Simulation summary

## monoclinic Rh2Ga5 (001) surface (space group C2/c, monoclinic), 10.7 Å film
GGA-PBEsol results
surface energy per unit area: 1.3 J m⁻²

## Pd5Sn (space group Cmme), (110) surface, 9.1 Å film
PET-OMat-S (machine-learned potential) results
surface energy per unit area: 1.1 J m⁻²

## MgSc2Zn (space group Fm-3m), (110) surface, 4.8 Å film
PET-OMAD-S (machine-learned potential) results
surface energy per unit area: 1.1 J m⁻²

## orthorhombic HfNb3CN2 (100) surface (space group Imm2, orthorhombic), 11.0 Å film
r²SCAN+rVV10 results
surface energy per unit area: 2.2 J m⁻²

## VWRu (space group P4/nmm), (100) surface, 6.1 Å film
rev-vdW-DF2 results
remark: doubtful: it includes the strain energy of another functional's geometry
surface energy per unit area: 3.4 J m⁻²

## cubic CaAlF6 (001) surface (space group Fm-3m, cubic), 8.1 Å film
r²SCAN results
surface energy per unit area: 0.3 J m⁻²

## monoclinic Co2Hf3Ge4 (010) surface (space group C2/m, monoclinic), 6.0 Å film
GGA-PBEsol results
surface energy per unit area: 1.8 J m⁻²

## Co3Pt5 (space group P4/mmm), (110) surface, 7.6 Å film
r²SCAN results
remark: doubtful: it includes the strain energy of another functional's geometry
surface energy per unit area: 2.2 J m⁻²